HSE gives substitutional Be on the Mg site (next to 1 S and 3 Se) in Cd3Mg2S2Se3 (Cm, No. 8) (1 out of 6) a calculated width of the largest electronic gap close to EF of 2.136 eV and a calculated occupied-unoccupied gap of 2.136 eV.
DSH gives substitutional Au on the Zr site in scheelite-type zirconium silicate (1 out of 8) a calculated width of the largest electronic gap close to EF of 3.294 eV, a calculated occupied-unoccupied gap of 2.458 eV, a total magnetic moment per cell of 1 μB and a highest spin moment of any atom of 0.419 μB. As measured, undoped ZrSiO4 (amorphous) has a band gap of 6.0 eV.
DD-r2SCANH predicts that chalcopyrite BCuSe2 has a calculated width of the largest electronic gap close to EF of 2.338 eV and a calculated occupied-unoccupied gap of 2.338 eV.
HSE06+D3(BJ) predicts that a neutral S interstitial in HfSTe (P21/m) (24-atom cell) has a calculated width of the largest electronic gap close to EF of 0.705 eV and a calculated occupied-unoccupied gap of 0.705 eV.
HISS predicts that substitutional Pb on the Sn site in AsSb3Sn2Zn2 (C2, No. 5) (1 out of 8) (remark: doubtful: the k-points may have missed a band edge, or a crossing of bands) has a calculated width of the largest electronic gap close to EF of 0.619 eV and a calculated occupied-unoccupied gap of 0.619 eV.
GW (G₀W₀@r2SCAN) gives a neutral F vacancy (5-fold site) in cesium indium fluoride (Cs2InF5) (P4/mmm, No. 123) (32-atom supercell) a calculated width of the largest electronic gap close to EF of 3.927 eV and a calculated occupied-unoccupied gap of 3.698 eV.
GGA-PBEsol predicts that a neutral native Sb interstitial in Al2GaPSb2 (Cm, No. 8) (30-atom supercell) (remark: doubtful) has a calculated width of the largest electronic gap close to EF of 0.313 eV and a calculated occupied-unoccupied gap of 0.000 eV.
DD-r2SCANH gives In8P7As (Amm2) a calculated width of the largest electronic gap close to EF of 1.135 eV and a calculated occupied-unoccupied gap of 1.135 eV.
HSE predicts that S substituting for O in FrHO (Cmc21) (12.5% S) has a calculated width of the largest electronic gap close to EF of 2.930 eV and a calculated occupied-unoccupied gap of 2.930 eV.
HSE gives magnesium cadmium zinc selenide (Mg4CdZnSe6) (P2/m, No. 10) a calculated width of the largest electronic gap close to EF of 1.502 eV and a calculated occupied-unoccupied gap of 1.502 eV.
r²SCAN predicts that substitutional P on the As site in As2CuFe2H2O10 (P-1, No. 2) (1 out of 4) (remark: not the ground state) has a calculated width of the largest electronic gap close to EF of 1.505 eV and a calculated occupied-unoccupied gap of 1.505 eV.
HSE gives LiHg2AlSe4 (I-4) a calculated width of the largest electronic gap close to EF of 1.921 eV and a calculated occupied-unoccupied gap of 1.921 eV.